Mo(NMe2)4 adsorbed on amorphous SiO2 with 4.1 F per nm², coverage 0.69 per nm², reacted: 1 of its N on 1 Si, its Mo on 2 O, inserted into a surface bond, and in the surface 1 Si-O bond opened | HSE06-D3//r2SCAN+rVV10 (remark: not checked against measurements; one small patch, and a learned potential made the glass; the surface is metastable, as it has a lower form; other products may be lower) | reactive adsorption energy relative to the gas-phase molecule (negative = exothermic): -0.88 eV